First-principles data

intermetallic MgTiSn4 [No. 140] was studied in r²SCAN, where its N(E_F) with SOC equals 0.61 per eV per atom.
Within r²SCAN, potassium yttrium hafnium sulfide (K2YHfS4) [No. 10] is found to have a N(E_F) with SOC of 0.31 per eV per atom and an E_coh (SOC) of 4.85 eV atom⁻¹.